PET-OMat-S (machine-learned potential) run on Ba2ScAsO6 (Fm-3m) finished: longitudinal speed of sound in a polycrystal = 6.614 km/s, transverse speed of sound in a polycrystal = 3.916 km/s, elastic Debye temperature = 545.0 K
HISS run on TlPbI3 (thallium lead iodide) (R-3) finished: elastic Debye temperature = 68.76 K
PBEsol run on MgZnHgO3 (P2/m), -2% uniaxial deformation along [001] finished: lowest optical phonon at the zone centre (negative if imaginary) = 63.93 cm⁻¹
PBEsol run on Ca5STe4 (I-4m2) (remark: doubtful: the cell is unstable against strain in DFT) finished: elastic constant C11 = 41.08 GPa, elastic constant C12 = 52.50 GPa, elastic constant C13 = 22.11 GPa, elastic constant C33 = 16.65 GPa, elastic constant C44 = 2.05 GPa
MACE-MPA-0 (machine-learned potential) run on MgPbCdCuTe4 (P2/m) finished: lowest optical phonon at the zone centre (negative if imaginary) = -77.38 cm⁻¹
PBEsol run on SrMnIrAs2 (F222) finished: density = 8.398 g/cm³, mean distance to the nearest neighbour = 2.595 Å, lattice constant a = 5.585 Å, lattice constant b = 5.592 Å, lattice constant c = 12.27 Å, mean distance from the Ir site to its 4 nearest neighbours = 2.433 Å
r2SCAN run on InGa3VSb5 (R3m) finished: density of states within about 0.2 eV of the Fermi level = 0.153 states/eV per atom, spin polarisation near the Fermi level = 60.71 %, largest spin moment on one atom = 2.237 μB
HSE06 run on SrAlF6 (Fm-3m) finished: Poisson's ratio (Hill average) = 0.406
HSE06 run on Nb3Mo3Al2 (R32) finished: volume = 16.0 Å³/atom
r2SCAN run on Zr2Sn (I4/mmm) finished: elastic constant C13 = 74.28 GPa, elastic constant C33 = 167.8 GPa, elastic constant C44 = 78.67 GPa, Poisson's ratio (Hill average) = 0.290
r²SCAN+D4 run on In2Bi2Se5 (P-3m1) finished: formation energy = -0.48 eV/atom
PBEsol run on TlHfS2Cl (P21/m), -3% uniaxial deformation along [010] (remark: without LO-TO splitting) finished: highest zone-center phonon frequency = 334 cm-1
MS1 run on Cs2PdSe2 (Immm), in the Cs2PdS2 lattice finished: calculated band gap = 1.37 eV
AK13 run on BaCaZnP2 (Cmc21) finished: mean electron effective mass = 0.43 m_e
PBEsol run on ScInAlN3 (P-3m1) finished: volume = 10.7 Å³/atom
r²SCAN-L run on ZnAu (R-3m), 1:1 superlattice finished: density of states within about 0.4 eV of the Fermi level = 0.300 states/eV per atom